Calculated properties

formula	case	theory	remark	initial-state In 1s binding-energy shift (relative to its element's mean in the defect-free film) [eV]	initial-state In 1s binding-energy shift (relative to the same atom without the defect) [eV]
amorphous InGaZnO4 with a low mass density of 5.53 g cm⁻³	In atom (bonded to 5 O; 3.76 Å from the defect) at an O vacancy holding two H (charge 0; as two H on metals; the missing O was bonded to 4 In; nearest metals In at 2.1 Å, In at 2.3 Å, In at 2.3 Å, In at 2.5 Å and Zn at 3.5 Å)	DFT-r2SCAN	not checked against measurements; a learned potential made the glass; the structure isn't a minimum in HSE06; with the core hole its sign may differ	0.12	-0.13